## WMoIr₂Co₄ (space group Amm2), biaxially strained by +1% in the (001) plane
r²SCAN results
magnetic moment: 0.44 μB/atom